surface formed when 8.5 Cl atoms per nm² are added to clean Si(100) with p(2×2) dimer buckling, recoil ejection of SiCl3 from the surface, kick along the outward normal to the group SiCl3 as a whole, which has 1 Si-Si bond to the surface and whose Si lies 1.35 Å below the highest atom, 1.18 nm² cell at 0 K, one trajectory after a recoil of 3.378 eV / r2SCAN molecular dynamics (remark: may be off, as the trajectory didn't conserve energy well) / highest force resisting detachment of SiCl₃ from the surface 2.00 eV/Å / SiCl₃ displacement along the outward normal at peak force 1.31 angstrom / polar ejection angle θ of SiCl₃ at the moment of escape 40 ° / E_trans,∥(SiCl₃) on clearing the surface 0.02 eV / KE_rot + KE_vib of SiCl₃ as it clears the surface 0.06 eV / kinetic energy in the slab upon escape of the SiCl₃ species 0.50 eV